First-principles data

Calculations on W2SSe3 (C2/m) with r2SCAN+D3(BJ) yield a volume per atom of 19.9 Å3/atom. Experiment gives TaC (Fm-3m) a bulk modulus of 330 GPa. With r2SCAN+SOC, we obtain for B1 TaC a bulk elastic modulus of 340 GPa. Calculations on a (11-20)-oriented CoRh surface (R-3m) (6.6 Å thick layer) with AM05 yield a density of electronic states g(E) within roughly 0.2 eV on either side of the Fermi level of 1.506 states/eV per atom, a DOS spin polarization near EF of -31.25 % and a max. atomic spin moment ms of 2.016 μ_B. With MACE-MPA-0 (machine-learned potential), we obtain for Hg replacing Cd in B1 CdO (1/16 substitution) a ΔE_sub of 1.89 eV. Experiment gives bulk AlP (F-43m) a band gap of 2.45 eV (300 K). Calculations on a (110)-oriented cubic AlP surface (5.8 Å thick layer) with PBEsol yield a calculated energy band gap of 0.33 eV. Calculations on the (110) surface of Ti5Te2Se2 (C2/m) (6.7 Å film) with PBEsol yield a surface energy γ of 1.42 J m⁻². Calculations on I substituting for S in ZnGeCS (I212121) (1 in 8) with PBEsol yield a calculated HOMO-LUMO energy gap ΔEHL of 0.000 eV. Calculations on a (11-20)-oriented MoSiC2 surface (P3m1) (4.6 Å thick layer) with r2SCAN yield a density of electronic states g(E) within roughly 0.2 eV on either side of the Fermi level of 0.440 states/eV per atom. Calculations on a (10-10)-oriented LiNa2F3 surface (P-3m1) (8.2 Å thick layer) with PET-MAD-S 1.6+D3(BJ) (machine-learned potential) yield a surface energy γ of 1.08 J m⁻². As measured, Pt3Mn (Pm-3m) has a saturation moment per atom of 1.01 μB (Cu3Au type, 0 K, ordered state). With r2SCAN, we obtain for L12 Pt3Mn a net spin moment of 1.15 μ_B/atom. With SCAN, we obtain for a (110)-oriented Sn4PbTe5 surface (I4/mmm) (6.4 Å thick layer) (remark: doubtful: it includes the strain energy of another functional's geometry) a surface energy γ of 0.13 J m⁻². With PET-OMAD-S+D3(BJ) (machine-learned potential), we obtain for Ga3AlIn2Sb2As4 (C2) a modulus of rigidity (Hill average) of 26.01 GPa, an isotropic Young's modulus in the Voigt–Reuss–Hill (VRH) scheme of 68.13 GPa, a maximum zone-centre phonon frequency ω_max of the modelled cell of 335.8 cm⁻¹, an excess enthalpy over a mechanical mixture of Imm2 InAl2SbAs2 and Imm2 InGa2SbAs2 of 6.927 meV per atom, a Poisson's ratio (Voigt–Reuss–Hill average) of 0.309 and a HV (empirical estimate) of 3.928 GPa. Calculations on the (010) surface of TaNbAsP (Imm2) (3.4 Å film) with r2SCAN yield a surface energy γ of 1.87 J m⁻². Calculations on a neutral Al-on-Sb antisite (site 6 of 6) in InAlSb2 (P3m1) (36-atom cell, from the pure elements) with MACE-MPA-0 (machine-learned potential) yield a defect formation energy of 1.47 eV. With r2SCAN, we obtain for Hf replacing La in LaB6 (Pm-3m) (1/4 substitution) a density of electronic states g(E) within roughly 0.4 eV on either side of the Fermi level of 0.131 states/eV per atom. Calculations on a 2D sheet of VS2 (P-3m1) (3 monolayers) with PBEsol yield a density of electronic states g(E) within roughly 0.2 eV on either side of the Fermi level of 0.677 states/eV per atom. Calculations on a (001)-oriented SnGeO4 surface (P21/c) (5.1 Å thick layer) with HSE06@PBE yield an E_vac − E_CBM of 6.17 eV. With PBE, we obtain for As replacing Se in a sheet of SiSSe (1/12 substitution) a lattice constant a of 3.393 Å, an out-of-plane distance between the outermost atoms of 2.874 Å, an average distance from the dopant site to its 3 nearest neighbors of 2.464 Å and a per-atom area change ΔA/A0 of -0.734 %. With PET-OMat-S (machine-learned potential), we obtain for Sc2SeTe2 (P-6m2) a volume per atom of 30.9 Å3/atom. With AM05, we obtain for a neutral Cu vacancy in Al6CuPt2 (P-3m1) (pure-element reservoirs, 36-atom supercell) (remark: doubtful: it includes the strain energy of another functional's geometry) a defect formation energy of 1.56 eV. With PBE0@PBE, we obtain for NbTaLi2O6 (R3) a calculated energy band gap of 6.13 eV. Calculations on S replacing Cl (site 1 of 3) in K6Cl5Br (C2/m) (20% S-doped) with PBE yield a calculated maximum gap around the Fermi energy of 3.588 eV and a calculated HOMO-LUMO energy gap ΔEHL of 0.000 eV. With r2SCAN, we obtain for Hf2SrBaO6 (Cmcm) a me* of 0.54 m_0. Experiment gives bulk LaCu2Si2 (ThCr2Si2 type, I4/mmm) a band gap of 0 eV (a metal, no gap). Calculations on the (100) surface of LaCu2Si2 (I4/mmm) (8.2 Å film) with r2SCAN+rVV10 yield a calculated energy band gap of 0.00 eV.